Computed values

Within r2SCAN meta-GGA, an O atom (bonded to 1 In, 1 Ga and 1 Zn; 2.93 Å from the defect) at an O vacancy (charge +2; the missing O was bonded to 2 In, 1 Ga and 1 Zn; nearest metals In at 2.3 Å, Zn at 2.4 Å, In at 2.5 Å, Ga at 2.8 Å and Zn at 3.3 Å) in a-InGaZnO4 (remark: such values missed their lab check; a learned potential made the glass) is found to have a nuclear quadrupole coupling constant C_Q of ¹⁷O of 4.07 MHz and a η (EFG) of 0.53. An O atom (bonded to 2 In and 1 Ga; 2.82 Å from the defect) at an O vacancy (charge +2; the missing O was bonded to 3 In and 1 Zn; nearest metals In at 2.4 Å, In at 2.5 Å, In at 2.6 Å, Zn at 2.8 Å and In at 3.5 Å) in amorphous In-Ga-Zn oxide (In:Ga:Zn = 3:1:2) was studied in LAK on r2SCAN geometries (remark: such values missed their lab check; a learned potential made the glass), where its nuclear quadrupole coupling constant C_Q of ¹⁷O equals 4.96 MHz. Within LAK on r2SCAN geometries, an O atom (bonded to 4 Zn; to 3 Zn without the defect; 3.12 Å from the defect) at interstitial H (charge +1; as a hydroxyl; nearest metals Zn at 2.3 Å, In at 2.5 Å, Zn at 2.7 Å, Zn at 2.7 Å and Zn at 2.8 Å) in amorphous In-Zn oxide (In:Zn = 1:3) (remark: such values missed their lab check; a learned potential made the glass; includes a lasting rearrangement of the glass) is found to have a nuclear quadrupole coupling constant C_Q of ¹⁷O of -1.78 MHz. An O atom (bonded to 3 Ga; 2.84 Å from the defect) at an O vacancy holding two H (charge 0; as two H on metals; the missing O was bonded to 2 Ga and 1 Zn; nearest metals Ga at 1.9 Å, Ga at 2.0 Å, Zn at 2.2 Å, Ga at 3.1 Å and Ga at 3.2 Å) in amorphous In-Ga-Zn oxide (In:Ga:Zn = 1:3:2) was studied in LAK on r2SCAN geometries (remark: such values missed their lab check; a learned potential made the glass), where its nuclear quadrupole coupling constant C_Q of ¹⁷O equals 5.78 MHz. An O atom (bonded to 1 Ga and 3 Zn at 1.84 to 2.15 Å) in amorphous multicomponent oxide with In, Ga and Zn cations in a mole ratio of 1:1:2 (pristine, quenched model 3) was studied in LAK on r2SCAN geometries (remark: such values missed their lab check; a learned potential made the glass), where its nuclear quadrupole coupling constant C_Q of ¹⁷O equals -4.07 MHz. An O atom (bonded to 2 Ga and 1 Zn; 3.85 Å from the defect) at an O vacancy holding two H (charge +2; as one H on metal and a hydroxyl; the missing O was bonded to 2 Ga and 1 Zn; nearest metals Ga at 1.7 Å, Ga at 2.1 Å, Zn at 2.2 Å, Zn at 3.3 Å and Zn at 3.5 Å) in amorphous Ga-Zn oxide (Ga:Zn = 1:1) was studied in HSE06 on r2SCAN geometries (remark: such values missed their lab check; a learned potential made the glass), where its nuclear quadrupole coupling constant C_Q of ¹⁷O equals 5.20 MHz. Within LAK on r2SCAN geometries, an O atom (bonded to 2 In and 2 Zn; 2.71 Å from the defect) at interstitial H (charge -1; as H on metal; nearest metals Zn at 1.6 Å, Zn at 1.7 Å, In at 3.0 Å, Zn at 3.3 Å and In at 3.4 Å) in amorphous indium-zinc oxide (2:1 In:Zn) (remark: such values missed their lab check; a learned potential made the glass; usually not the lowest form at this charge) is found to have a nuclear quadrupole coupling constant C_Q of ¹⁷O of 1.17 MHz. An O atom (bonded to 2 Ga and 1 Zn; to 2 Ga and 2 Zn without the defect; 3.30 Å from the defect) at an O vacancy (charge 0; the missing O was bonded to 1 Ga and 2 Zn; nearest metals Ga at 1.5 Å, Zn at 1.6 Å, Zn at 2.0 Å, Ga at 3.1 Å and Zn at 3.6 Å) in amorphous gallium-zinc oxide (1:2 Ga:Zn) was studied in HSE06 on r2SCAN geometries (remark: such values missed their lab check; a learned potential made the glass), where its nuclear quadrupole coupling constant C_Q of ¹⁷O equals 4.51 MHz. An O atom (bonded to 3 Ga; 3.77 Å from the defect) at interstitial H (charge -1; as H on metal; nearest metals Ga at 1.7 Å, Ga at 2.0 Å, Ga at 2.2 Å, Ga at 2.7 Å and Ga at 2.9 Å) in amorphous gallium-zinc oxide (5:1 Ga:Zn) was studied in r2SCAN meta-GGA (remark: such values missed their lab check; a learned potential made the glass; usually not the lowest form at this charge), where its nuclear quadrupole coupling constant C_Q of ¹⁷O equals 5.28 MHz and its η (EFG) equals 0.30. Within r2SCAN meta-GGA, an O atom (bonded to 2 Ga and 2 Zn; 2.80 Å from the defect) at an O vacancy (charge 0; the missing O was bonded to 2 Ga and 1 Zn; nearest metals Ga at 1.4 Å, Ga at 1.6 Å, Zn at 1.7 Å, Ga at 3.1 Å and Ga at 3.5 Å) in amorphous In-Ga-Zn oxide (In:Ga:Zn = 1:1:4) (remark: such values missed their lab check; a learned potential made the glass) is found to have a nuclear quadrupole coupling constant C_Q of ¹⁷O of 4.04 MHz and a η (EFG) of 0.30. Within r2SCAN meta-GGA, an O atom (neighbours Ga at 1.89 Å (which has 4 O), Ga at 1.92 Å (5 O), Ga at 2.08 Å (5 O), In at 2.30 Å (6 O); 2.45 Å from the defect) at an O vacancy holding two H (charge 0; as two H on metals; the missing O was bonded to 1 In and 2 Ga; nearest metals Ga at 1.9 Å, Ga at 2.0 Å, In at 2.2 Å, In at 3.2 Å and Ga at 3.2 Å) in amorphous In-Ga oxide (In:Ga = 1:1) (remark: such values missed their lab check; a learned potential made the glass; the sign means little, as η is near 1) is found to have a nuclear quadrupole coupling constant C_Q of ¹⁷O of -2.95 MHz and a η (EFG) of 0.91. An O atom (bonded to 3 Ga; 1.75 Å from the defect) at interstitial H (charge +1; as a hydroxyl; nearest metals Ga at 2.4 Å, Zn at 2.5 Å, Zn at 2.5 Å, Ga at 2.7 Å and Ga at 2.8 Å) in amorphous Ga-Zn oxide (Ga:Zn = 2:1) was studied in r2SCAN meta-GGA (remark: such values missed their lab check; a learned potential made the glass), where its nuclear quadrupole coupling constant C_Q of ¹⁷O equals 3.43 MHz and its η (EFG) equals 0.79. Within r2SCAN meta-GGA, an O atom (bonded to 1 Ga and 3 Zn at 1.84 to 2.12 Å) in amorphous multicomponent oxide with In, Ga and Zn cations in a mole ratio of 2:1:2 (pristine, quenched model 3) (remark: such values missed their lab check; a learned potential made the glass) is found to have a nuclear quadrupole coupling constant C_Q of ¹⁷O of -2.71 MHz and a η (EFG) of 0.77. An O atom (bonded to 2 In and 2 Zn at 1.94 to 2.15 Å) in amorphous multicomponent oxide with In, Ga and Zn cations in a mole ratio of 2:2:1 (pristine, quenched model 8) was studied in HSE06 on r2SCAN geometries (remark: such values missed their lab check; a learned potential made the glass), where its nuclear quadrupole coupling constant C_Q of ¹⁷O equals -2.81 MHz. Within HSE06 on r2SCAN geometries, an O atom (bonded to 3 In and 1 Ga; 3.03 Å from the defect) at an O vacancy (charge 0; the missing O was bonded to 3 In and 1 Zn; nearest metals In at 1.9 Å, In at 2.2 Å, Zn at 2.3 Å, In at 2.3 Å and Zn at 3.2 Å) in amorphous multicomponent oxide with In, Ga and Zn cations in a mole ratio of 4:2:3 (remark: such values missed their lab check; a learned potential made the glass; it may ionize in a larger cell) is found to have a nuclear quadrupole coupling constant C_Q of ¹⁷O of 2.41 MHz. An O atom (bonded to 3 In and 1 Zn; 2.66 Å from the defect) at an O vacancy (charge +2; the missing O was bonded to 1 In and 3 Zn; nearest metals Zn at 2.0 Å, In at 2.3 Å, Zn at 2.4 Å, Zn at 2.5 Å and In at 3.6 Å) in amorphous In-Ga-Zn oxide (In:Ga:Zn = 5:1:6) was studied in HSE06 on r2SCAN geometries (remark: such values missed their lab check; a learned potential made the glass), where its nuclear quadrupole coupling constant C_Q of ¹⁷O equals 1.87 MHz.